We ran LAK on Cu4Zn2SiGeS8 (#38) and found that its conduction-band effective mass is 0.31 mₑ.

We ran r2SCAN on LiZn2AlSe4 (#82) and found that its conduction-band effective mass is 0.19 mₑ.

When CsBaH3 (#221) is calculated with PBEsol, the conduction-band effective mass is 0.48 mₑ.

When MgCdZnSe3 (#44) is calculated with HLE17, the conduction-band effective mass is 0.19 mₑ.

When Li4BaAs2 (#166) is calculated with WC, the conduction-band effective mass is 0.41 mₑ.

We ran HSE06 on monoclinic WO3 (P21/c) (+0.5% biaxial strain in the (010) plane) (remark: doubtful: the result may have an error that comes from the set-up or the analysis) and found that its conduction-band effective mass is 0.41 mₑ. As measured, unstrained WO3 (P21/c) has an electron mass of 0.9 m_e (298 K, approximate value).

When C6H6INO (#4) (pressure: 1 GPa) is calculated with r2SCAN+D3(BJ) (remark: doubtful), the conduction-band effective mass is 4.16 mₑ.

We ran HSE06 on CuBSSe (#9) (pressure: 16 GPa) and found that its conduction-band effective mass is 0.37 mₑ.

When NaNbO3 (#221) (pressure: 8 GPa) is calculated with HSE06 (remark: doubtful), the conduction-band effective mass is 0.40 mₑ.

We ran r2SCAN on Zn3Si2GeP6 (#5) and found that its conduction-band effective mass is 0.22 mₑ.

We ran LDA on BaMgAg2Ta2O8 (#147) and found that its conduction-band effective mass is 0.52 mₑ.

When orthorhombic BaSi2 (#62) (+3.6% (100) biaxial strain) is calculated with PBEsol (remark: doubtful), the conduction-band effective mass is 0.37 mₑ.